Simulation summary

Mo in Im-3m, interstitial B (Bᵢ) diffusion, under 1 bar each of B2H6 and H2, as if the solution stayed dilute and no compound formed; r²SCAN+rVV10 + harmonic transition-state theory on rescaled r²SCAN geometries and vibrations (remark: the same calculation in r2SCAN missed its lab check on diffusivities); base-10 logarithm of the permeability in atoms per meter per second at 100 °C -11.2; base-10 logarithm of the permeability in atoms per meter per second at 400 °C 6.1
atomic carbon adsorbed on tetragonal WSi₂(112) with Si termination; rev-vdW-DF2 (remark: the surface itself rearranges); sum of net atomic Bader charges over the adsorbate -1.98 e; work function change upon adsorption at one adsorbate per 1.24 nm² 0.05 eV; ω_max of the adsorbate (harmonic) 791 cm⁻¹
amorphous InGaZnO4 of low density (5.53 g/cm³), Zn atom (bonded to 4 O at 1.86 to 2.23 Å), defect-free, quenched sample 5; DFT (r2SCAN) (remark: such values missed their lab check; a learned potential made the glass); C_Q(⁶⁷Zn) 30.3 MHz; asymmetry parameter of the nuclear quadrupole interaction 0.82
bulk LaF3 in P-3c1, etch reaction LaF3(s) + 2 Hhfac(g) → LaF(hfac)2(g) + 2 HF(g); HSE06-D3(BJ)//r²SCAN+rVV10 (remark: only r2SCAN+rVV10 has a lab check's verdict); overall reaction energy per atom removed 3.39 eV
gas-phase reaction RhCp(CO)(NCMe) → RhCp(CO) + MeCN, NCMe: acetonitrile; a collision-limit estimate on ωB97M(2)//PBE0-D3(BJ) (remark: not checked against measurements; a ground state's spin is unsure); maximum possible log10 k∞ at 200 °C, k∞ in s⁻¹ 1.7; maximum possible log10 k∞ at 300 °C, k∞ in s⁻¹ 4.5; maximum possible log10 k∞ at 400 °C, k∞ in s⁻¹ 6.5
monoclinic HfO₂, C-Y pair (C_O–Y_Hf), charge 0, at a 3-fold site of O, C1 symmetry; RPBE at r²SCAN's lattice; d(C–O) at the defect 1.478 Å
bare ruthenium(0001), NH3 adsorbed on a full inhibitor layer of acetic acid (bound by AcOH → C2H3O2* + ½ H2; 7.6 per nm²), 1.57 nm² cell; r²SCAN+rVV10 (remark: includes a rearrangement of the surface); Δμ per cell on adsorption (positive for positive end outward) 0.12 e Å; adsorption-induced work function change -0.14 eV; adsorption-energy ZPE correction 0.19 eV; harmonic adsorption entropy at 250 °C and 1 bar -175 J/(mol K)
α-quartz SiO₂ in P3₂21, P-vacancy pair (P_Si–V_Si), charge -3; DFT (r2SCAN) (remark: such values missed their lab check; an unsure alignment; the frozen core may make Si's shifts 10 to 20% too large); Si 2p binding energy shift from the defect-free crystal in the initial-state approximation, for one atom 1.8 Å from the defect centre (lower value of 2 site types at this distance) -2.70 eV; Si 2p BE(defective) − BE(pristine), initial state only, single atom, higher-valued of 2 kinds of site at 1.8 Å from the defect centre -2.19 eV; initial-state Si 2p BE shift vs. pristine bulk (one atom, 3.5 Å from defect center) -3.85 eV; initial-state Si 2p BE shift vs. pristine bulk (one atom, 4.2 Å from defect center) -1.97 eV; initial-state Si 2p BE shift vs. pristine bulk (one atom, 5.9 Å from defect center) -3.35 eV